Within harmonic transition-state theory on rev-vdW-DF2, CH₃OH* decomposition to CH₂OH* and H* on the (111) face of rhodium carrying 1.3 acetylacetonate groups per square nanometer (1.57 nm² cell, acac: acetylacetonate) (remark: this method missed its lab check on clean surfaces' barriers) is found to have a log10 of the rate constant of the forward reaction in s⁻¹ at 200 °C of 6.9, a log10 of the rate constant of the forward reaction in s⁻¹ at 300 °C of 7.9, a log10 of the rate constant of the forward reaction in s⁻¹ at 400 °C of 8.6 and a 300 °C reverse rate constant per site at unit coverages, log10(k/s⁻¹) of 7.5.